First-principles data

According to DFT-r2SCAN, NbRuAl (Cmcm, No. 63) has a ρ(300 K) of 45.0 uOhm cm.

At the DFT-PBEsol level, CdAuSn (F-43m) (on the lattice of AgAuSn) shows a ρ(300 K) of 7.3 uOhm cm.

According to DFT-r2SCAN, CaLa2Se3 (P-3m1, No. 164) (at the lattice parameters of BaLa2Se3) has a ρ(300 K) of 83.6 uOhm cm.

At the DFT-r2SCAN level, TaNbN (P-3m1, No. 164) shows a ρ(300 K) of 18.9 uOhm cm.

At the DFT-PBEsol level, TaNbMo3 (R3m) shows a ρ(300 K) of 5.8 uOhm cm.

At the DFT-r2SCAN level, Sc2Si3 (Fdd2, No. 43) shows a ρ(300 K) of 47.8 uOhm cm.

According to DFT-PBEsol, RuCu3 (Cmmm, No. 65) has a ρ(300 K) of 6.3 uOhm cm.

At the DFT-PBEsol level, BaAg2GaSn (Imm2, No. 44) shows a ρ(300 K) of 50.9 uOhm cm.

At the DFT-r2SCAN level, NbRh7 (Fm-3m, No. 225) shows a ρ(300 K) of 10.4 uOhm cm.

According to DFT-r2SCAN, Y2AsTe (R-3m, No. 166) has a ρ(300 K) of 25.3 uOhm cm.

At the DFT-PBEsol level, Cu3BS4 (I-42m, No. 121) shows a ρ(300 K) of 29.5 uOhm cm.

According to DFT-r2SCAN, LaZrC (Pmmn, No. 59) has a ρ(300 K) of 59.5 uOhm cm.